Computed values

formula; system; method; remark; IR intensity per cell with the field normal to the surface [km/mol]
hydroxylated α-cristobalite SiO2(101) (single silanols, 4.9 OH/nm²); "band of the rock of CH3 bonded to Si (the 2nd highest in wavenumber of 4 such; one mode per cell) at the reacting site after the step O-H* + SiMe3Cl → O-SiMe2Cl* + CH4, lateral cell size 1.6 nm²"; rev-vdW-DF2; "not checked against measurements; the product may have lower forms"; 1.6